Computed values

At the r²SCAN level, the 193Ir Mössbauer spectrum of Sc2IrZn16 [R3m] shows an isomer shift against Ir metal (Ir) of -0.68 mm/s.

At the r²SCAN level, Pt₅SiAs [P4/mmm] shows a mean interband ε2 from 800 to 2500 nm of 42.

According to HSE, Sr2PdP2 [C2/m] has a calculated band gap of 0.00 eV.

According to r²SCAN+rVV10 shifted to the HSE06 gap, C₂₂H₂₂Ag₂N₈O₆S₂ [P1̄] has a refractive index at long wavelengths of 1.79, an electronic permittivity of 3.22, a refractive index at 589 nm of 1.84, a birefringence at long wavelengths of 0.233, a birefringence at 589 nm of 0.269 and a Abbe number of 21.

According to r²SCAN, ScFe3Ge2 [P63/mmc] has a width of hyperbolic range of 0.00 eV and a mean interband ε2 from 800 to 2500 nm of 34.

According to r²SCAN+rVV10, Cs4AuIBr2 [P2/m] has an electrons per atom (filled shells, Br 4p) of 5.8 and a band centre from the valence band top (filled shells, Br 4p) of -1.39 eV.

According to r²SCAN, SrSnP₂O₈ [P3̄] has a hole mass (in the ab plane) of 3.1 m_e and a hole mass (along c) of 2.1 m_e.

At the r²SCAN+rVV10 level, BiAlS2 [P3m1] shows a volume of 21.3 Å³ per atom.